DFT results

At the PET-OMat-S (machine-learned potential) level, InAlN2 [P3m1] shows an E_f of -0.6 eV per atom.
At the WC level, HfZr2SiO8 [I-4] (remark: doubtful: it includes the strain energy of another functional's geometry) shows an E_f of -3.4 eV per atom.
According to DFT-PBEsol, InAlO3 [R32] has an E_f of -2.4 eV per atom.
At the MACE-MPA-0+D3(BJ) (machine-learned potential) level, HfSiN2O [Cc] shows an E_f of -1.9 eV per atom.
According to PET-OMAD-S (machine-learned potential), GaSc2BN4 [P3m1] has an E_f of -1.0 eV per atom.
According to MACE-MPA-0 (machine-learned potential), EuPdCdHg [F-43m] has an E_f of -0.4 eV per atom.
According to DFT-PBEsol, Li2TaNbO6 [C2] (remark: doubtful: it includes the strain energy of another functional's geometry) has an E_f of -2.7 eV per atom.
According to DFT-PBE, LaCr2BO6 [R32] (remark: not the ground state) has an E_f of -2.1 eV per atom.
According to r2SCAN+D3(BJ), W2S3Se [P-3m1] (P-3m1 configuration, 5% heteroatomic pairs) has an E_f of -0.9 eV per atom.
According to DFT-r2SCAN, Ru2PdNiSi8 [P2/m] has an E_f of -0.3 eV per atom.
According to DFT (LDA), SnSiC2 [Pmm2] has an E_f of 0.7 eV per atom.
At the rev-vdW-DF2 level, Pb3VPO8 [R3m] shows an E_f of -2.0 eV per atom.
According to PW91, TiNi2Al [Fm-3m] has an E_f of -0.6 eV per atom.
According to LAK, Ti2Mo2VN5 [I4mm] (remark: doubtful: it includes the strain energy of another functional's geometry) has an E_f of -1.0 eV per atom.
According to PET-OMAD-S (machine-learned potential), GaAl3As4 [Cc] has an E_f of -0.4 eV per atom.
At the MACE-MPA-0 (machine-learned potential) level, NaAgClBr [R3m] shows an E_f of -1.1 eV per atom.
At the DFT-PBEsol level, lead zirconate [P4mm] shows an E_f of -2.6 eV per atom.
At the DFT-r2SCAN level, HfCoSiGe [Pm] (remark: doubtful: it includes the strain energy of another functional's geometry) shows an E_f of -0.3 eV per atom.
At the DFT-PBEsol level, NaWO2 [R-3m] shows an E_f of -1.6 eV per atom.
At the PBE+D3(BJ) level, KH [Fm-3m] shows an E_f of -0.3 eV per atom. Experiment gives KH (Fm-3m) a formation enthalpy of -57.72 kJ/mol (298 K).
At the optB88-vdW level, YVCu2Si4 [P4mm] shows an E_f of -0.2 eV per atom.
According to WC, vanadium nitride [P6_3/mmc] (remark: doubtful: it includes the strain energy of another functional's geometry) has an E_f of -1.2 eV per atom. In the lab, VN (Fm-3m) shows a formation enthalpy of -217.1 kJ/mol (298.15 K).
According to DFT-PBE, SnSi3C4 [P3m1] (remark: doubtful: it includes the strain energy of another functional's geometry) has an E_f of 0.2 eV per atom.
At the DFT (LDA) level, BiTaC2 [P3m1] (remark: doubtful: it includes the strain energy of another functional's geometry) shows an E_f of 0.8 eV per atom.
According to SCAN, La2CoCuSb4 [P-4m2] (remark: doubtful: it includes the strain energy of another functional's geometry) has an E_f of -0.8 eV per atom.
At the DFT-PBE level, WVS3Se [P3m1] (remark: doubtful: it includes the strain energy of another functional's geometry) shows an E_f of -0.8 eV per atom.
At the DFT-PBEsol level, iron monophosphide [P6_3/mmc] shows an E_f of -0.6 eV per atom. As measured, FeP (Pnma) has a formation enthalpy of -28 kcal/mol (298 K).
At the DFT-r2SCAN level, SrCaVO4 [I4mm] (remark: doubtful: it includes the strain energy of another functional's geometry) shows an E_f of -3.0 eV per atom.
At the PET-OMAD-S (machine-learned potential) level, Hf2ZrC3 [P-3m1] shows an E_f of -1.0 eV per atom.
At the DFT-PBE level, WIr [Pm-3m] shows an E_f of 0.4 eV per atom.
At the DFT-PBE level, Li4MoFe3P4 [Amm2] shows an E_f of -0.6 eV per atom.
At the DFT-PBEsol level, CdSnCuO3 [Pmm2] shows an E_f of -0.8 eV per atom.